crystal, symmetry, system, functional, "activation energy for aluminum migration by the vacancy mechanism along the most favourable path, calculated with HSE06 [eV]"
LaAl2, No. 141, "ion: Al, by: vacancy, directions: 1", "a search for hops corrected in HSE06 (with a learned potential, which alone relaxed some or all structures)", 0.66